Calculated properties

When NbCoMnSi2 (I-4m2, no. 119) is calculated with SOGGA (remark: not the ground state), the magnetic moment per atom is 0.49 μ_B/atom.
When CuFeTa2 (P4/mmm, no. 123) is calculated with HSE, the magnetic moment per atom is 0.34 μ_B/atom.